Rb3NiO2(CO3) (space group P-1) by r2SCAN+U → largest atomic moment 0.81 μB, magnetisation 0.00 T, lead of parallel spins over the best other order -2 meV per magnetic atom
Cs3CuBr2F3 (space group P2/m) by r²SCAN → largest atomic moment 0.69 μB, magnetisation 0.00 T, lead of parallel spins over the best other order -59 meV per magnetic atom
WTeCl7 (space group C2/m) by r2SCAN+rVV10 → largest atomic moment 0.95 μB, magnetisation 0.00 T, lead of parallel spins over the best other order -84 meV per magnetic atom
TcMnB (space group P6222) by r²SCAN → largest atomic moment 3.00 μB, magnetisation 0.00 T, size of the spin polarisation at Fermi level 0.0 %, lead of parallel spins over the best other order -282 meV per magnetic atom
CoAsO4 (space group I-4) by r2SCAN+U → largest atomic moment 2.89 μB, magnetisation 0.00 T, lead of parallel spins over the best other order -10 meV per magnetic atom
tripotassium hexafluoronickelate (K3NiF6) (space group C2/m) by r2SCAN+U → largest atomic moment 0.91 μB, magnetisation 0.00 T, lead of parallel spins over the best other order -80 meV per magnetic atom
Sr4Ni2V2O11 (space group R32) by r²SCAN → largest atomic moment 1.50 μB, magnetisation 0.00 T, lead of parallel spins over the best other order -146.1 meV per magnetic atom
Rb2FeTiO4 (space group C2221) by r2SCAN+U → largest atomic moment 3.29 μB, magnetisation 0.00 T, lead of parallel spins over the best other order -3.5 meV per magnetic atom